Computed values

A Ga atom (with a share of the trapped electrons; neighbours O at 1.90, 1.95 and 2.03 Å; nearest metal Zn at 2.57 Å; 1.79 Å from the defect) at an O vacancy holding one H (charge -1; as H on metal; the missing O was bonded to 2 Ga and 1 Zn; nearest metals Zn at 1.6 Å, Ga at 1.8 Å, Ga at 1.9 Å, Zn at 3.2 Å and In at 3.3 Å) in amorphous InGaZnO$_{4}$ was studied in r2SCAN (remark: a learned potential made the glass; it may ionize in a larger cell; metals trap two of the electrons, and in HSE06 such forms are almost never as stable as charge +1), where its gain ΔN$_{s}$ in sphere-integrated s-state occupation, referenced to the same atom in the defect-free system equals 0.18.